Simulation summary

## LaC8(10-10) surface (P6/mmm), 8.6 Å thick film
DFT-LDA results
DOS within ~0.2 eV of EF: 0.284 states/eV per atom

## HfPdAu2(001) surface (Pmmn), 5.0 Å thick film
DFT-LDA results
DOS within ~0.2 eV of EF: 0.528 states/eV per atom

## NbSnS4 (C2/m)
r2SCAN+D3(BJ) results
DOS within ~0.2 eV of EF: 0.423 states/eV per atom

## BaRh2Zn (R3m), (11-20) surface, 10.9 Å film
rev-vdW-DF2 results
DOS within ~0.2 eV of EF: 1.124 states/eV per atom

## RuPt(11-20) surface (P-6m2), 4.1 Å thick film
DFT-LDA results
DOS within ~0.2 eV of EF: 1.823 states/eV per atom

## Ca2PtAu(110) surface (P2_1/m), 10.2 Å thick film
r2SCAN meta-GGA results
DOS within ~0.2 eV of EF: 0.362 states/eV per atom

## TiWCu (P4/nmm)
DFT-LDA results
DOS within ~0.2 eV of EF: 0.523 states/eV per atom

## Au2Ag2SnBi(100) surface (I4mm), 8.3 Å thick film
SG4 results
DOS within ~0.2 eV of EF: 0.423 states/eV per atom

## Sc2O, (101) slab, thickness ~12 Å, La replacing the outermost Sc atoms
r2SCAN meta-GGA results
DOS within ~0.2 eV of EF: 0.776 states/eV per atom

## Pd2NiAu(110) surface (P4/mmm), 5.9 Å thick film
HSE06 hybrid DFT results
remark: doubtful: the cells may be in different spin or electronic states, so their differences needn't come from the stated change
DOS within ~0.2 eV of EF: 0.250 states/eV per atom
spin polarisation in the vicinity of the Fermi level: -28.16 %

## Zr8N3O2 (C2/m), (110) surface, 11.0 Å film
WC results
DOS within ~0.2 eV of EF: 0.656 states/eV per atom

## HfZr3S6 (C2/m)
HSE06 hybrid DFT results
DOS within ~0.2 eV of EF: 0.390 states/eV per atom

## VIr3(311) surface (Pm-3m), 4.6 Å thick film
HSE06 hybrid DFT results
DOS within ~0.2 eV of EF: 0.680 states/eV per atom

## PdAgSn4(101) surface (P4/mmm), 15.1 Å thick film
HISS results
DOS within ~0.2 eV of EF: 0.396 states/eV per atom

## Ag2Al7 (P-31m)
MGGAC results
remark: doubtful
DOS within ~0.2 eV of EF: 0.273 states/eV per atom

## NbSiSb(101) surface (P4/nmm), 6.6 Å thick film
r2SCAN+SOC results
DOS within ~0.2 eV of EF: 0.774 states/eV per atom